Computed values

With HSE06, we obtain for KSc2NbO6 [R3] a theoretical lowest direct bandgap of 5.202 eV and a median photon energy hν for optical transitions of 9.861 eV.